Within PBE, the (0001) surface of ilmenite-type MgGeO3 (R-3) (4.6 Å film) is found to have an average nearest-neighbor distance of 1.914 Å, a separation of the film's two opposite outermost atomic planes of 3.087 Å and a minimum interatomic distance of 1.914 Å.

Within rVV10, a nanosheet of 1T-PtSe2 (number of layers: 1) is found to have an average nearest-neighbor distance of 2.563 Å, a thickness excluding van der Waals radii of 2.707 Å and an a of 3.770 Å.

The (11-20) surface of CrNiTe2 (P-3m1) (6.0 Å film) was studied in PBE (remark: doubtful), where its average nearest-neighbor distance equals 2.584 Å, its separation of the film's two opposite outermost atomic planes equals 4.210 Å and its minimum interatomic distance equals 2.506 Å.

Within PBE, InGa2Sb3(010) surface (No. 44) (6.7 Å thin film) is found to have an average nearest-neighbor distance of 2.721 Å, a separation of the film's two opposite outermost atomic planes of 5.179 Å and a minimum interatomic distance of 2.688 Å.

Within r2SCAN, TaNbP2(010) surface (No. 44) (10.0 Å thin film) is found to have an average nearest-neighbor distance of 2.468 Å, a separation of the film's two opposite outermost atomic planes of 8.439 Å and a minimum interatomic distance of 2.369 Å.

Within PBEsol, face-centered cubic Pt(110) surface (9.7 Å thin film) is found to have an average nearest-neighbor distance of 2.671 Å, a separation of the film's two opposite outermost atomic planes of 8.018 Å and a minimum interatomic distance of 2.656 Å.

Within r2SCAN, the (100) surface of NiPdSi2 (P21) (13.5 Å film) is found to have an average nearest-neighbor distance of 2.352 Å, a separation of the film's two opposite outermost atomic planes of 12.46 Å and a minimum interatomic distance of 2.304 Å.

AgCuAl3(11-20) surface (No. 156) (6.3 Å thin film) was studied in r2SCAN, where its average nearest-neighbor distance equals 2.533 Å, its separation of the film's two opposite outermost atomic planes equals 4.634 Å and its minimum interatomic distance equals 2.455 Å.

Within PBEsol, Ga3Al2PSb4(100) surface (No. 44) (6.4 Å thin film) is found to have an average nearest-neighbor distance of 2.567 Å, a separation of the film's two opposite outermost atomic planes of 4.892 Å and a minimum interatomic distance of 2.352 Å.

hcp Tc(0001) surface (No. 194) (8.8 Å thin film) was studied in PBE, where its average nearest-neighbor distance equals 2.587 Å, its separation of the film's two opposite outermost atomic planes equals 6.436 Å and its minimum interatomic distance equals 2.587 Å.

Al4P2AsSb(010) surface (No. 8) (4.1 Å thin film) was studied in PBE, where its average nearest-neighbor distance equals 2.371 Å, its separation of the film's two opposite outermost atomic planes equals 3.203 Å and its minimum interatomic distance equals 2.309 Å.

Ni3In2Sb2(001) surface (No. 12) (10.3 Å thin film) was studied in PBE, where its average nearest-neighbor distance equals 2.572 Å, its separation of the film's two opposite outermost atomic planes equals 8.509 Å and its minimum interatomic distance equals 2.509 Å.